Computed values

Au<sub>3</sub>Sn<sub>2</sub>(010) surface (Fdd2) (3.5 Å film) was studied in TM (remark: doubtful: it includes the strain energy of another functional's geometry), where its surface energy equals 0.88 J/m².

Within v2-sregTM, Sc<sub>5</sub>Al<sub>3</sub>(110) surface (P4/mmm) (11.0 Å film) is found to have a density of states within about 0.2 eV of the Fermi level of 1.123 states/eV per atom.

Sulfur-site chlorine (Cl<sub>S</sub>) (site 4 of 5) in W<sub>3</sub>MoS<sub>5</sub>Te<sub>3</sub> (Pm) (1 in 10) was studied in GGA-PBEsol (remark: doubtful: it includes the strain energy of another functional's geometry), where its substitution energy equals 1.14 eV.

Zn substituting for Cu (next to 8 Al, 5 Cu and 1 Ni) in CoNi2Cu2Al5 (P4mm) (1 in 8) was studied in MACE-MPA-0 (machine-learned potential), where its substitution energy equals 0.78 eV.

The (100) surface of W3Si4 (I4/mmm) (7.9 Å film) was studied in r²SCAN, where its surface energy equals 3.04 J/m².

MgCd<sub>2</sub>Hg<sub>2</sub>Se<sub>5</sub>(100) surface (I-4m2) (6.5 Å film) was studied in HSE (remark: doubtful: it includes the strain energy of another functional's geometry), where its surface energy equals 0.31 J/m².

Neutral antisite phosphorus on the copper sublattice (P<sub>Cu</sub>) (site 2 of 2) in Zr<sub>2</sub>Cu<sub>2</sub>GeSiP<sub>2</sub> (P-4m2) (32-atom cell, from the pure elements) was studied in HSE (remark: doubtful: it includes the strain energy of another functional's geometry), where its formation energy equals 3.25 eV.

Within GGA-PBEsol, Hf<sub>2</sub>TaPt<sub>9</sub> (P4/mmm) is found to have a density of states within about 0.4 eV of the Fermi level of 0.617 states/eV per atom.

Within HSE, neutral antisite thallium on the bismuth sublattice (Tl<sub>Bi</sub>) in ScTl<sub>2</sub>BiSe<sub>4</sub> (P2/m) (32-atom cell, from the pure elements) (remark: doubtful: it includes the strain energy of another functional's geometry) is found to have a formation energy of 0.91 eV.

Within B3LYP, TiSn<sub>2</sub>PtSe<sub>8</sub> (P3m1) is found to have a computed widest gap near the Fermi level of 0.761 eV and a computed gap between filled and empty levels of 0.761 eV.

The (100) surface of Ti2Al5 (C2/m) (5.7 Å film) was studied in LDA (remark: doubtful: it includes the strain energy of another functional's geometry), where its surface energy equals 2.06 J/m².

The neutral zirconium vacancy (V<sub>Zr</sub>) in Sc<sub>2</sub>ZrCoCu<sub>2</sub>Al<sub>3</sub> (Amm2) (36-atom cell, from the pure elements) was studied in r²SCAN, where its formation energy equals 3.57 eV.

Cs<sub>2</sub>NaScH<sub>6</sub> (Fm-3m) was studied in GGA-PBEsol, where its bulk modulus equals 21 GPa.

The neutral bromine vacancy (V<sub>Br</sub>) (6-fold site) in Rb<sub>2</sub>GeClBr<sub>3</sub> (Immm) (35-atom cell) was studied in vdW-DF2, where its net spin moment of the cell equals 1 μB and its largest spin moment on one atom equals 0.301 μB.

Within SG4, a (11-20) surface slab of NiAuSnSb (about 10 Å thick (on the ordered crystal's own axes), with Pb for the outermost Sn) is found to have a density of states within about 0.2 eV of the Fermi level of 0.527 states/eV per atom.

Within LDA, Hf<sub>3</sub>IrAu<sub>2</sub>Al<sub>3</sub> (P-62m) is found to have a computed band gap of 0.00 eV.